CaMn2As2O10 (Fddd)
functional: PBE+U
largest on-site spin moment: 3.570 μB

Ca2CrPO6 (Cmc21)
functional: r²SCAN
largest on-site spin moment: 2.790 μB

CuCrTiS4 (Ima2)
functional: GGA-PBE
largest on-site spin moment: 2.687 μB

Fe12Ni11C6 (Fm-3m)
functional: GGA-PBE
largest on-site spin moment: 1.990 μB

In2CrO3 (Pnma)
functional: r²SCAN
largest on-site spin moment: 2.900 μB

AlBiFe2O6 (R3), constrained to the ScBiFe2O6 lattice
functional: revTPSS
largest on-site spin moment: 3.835 μB

LaCoSb (P63/mmc)
functional: GGA-PBE
largest on-site spin moment: 0.830 μB

Mg3MnTe4 (P-4m2), +0.75% biaxial strain in the (001) plane
functional: GGA-PBE
largest on-site spin moment: 4.175 μB
strain energy: 0.383 meV per atom
mean in-plane normal stress in the tension-positive convention: 0.261 GPa